amorphous Al2O3 with 7.2 OH per nm², MoO2Cl2 adsorbed on a full inhibitor layer of HCOOH (bound by HCOOH + OH* → CHO2* + H2O; 4.5 per nm²), less one molecule per cell,, 1.11 nm² cell by r²SCAN+rVV10 (remark: one patch of a glass that a learned potential made; the slab has a lower form) -> minimum interatomic distance between O of the adsorbed molecule and Al of the substrate surface 2.04 Å, vertical distance of the precursor's Mo above the undisturbed layer's highest heavy atom 0.5 Å, net molecular charge in the adsorbed state (Bader partitioning) -0.02 e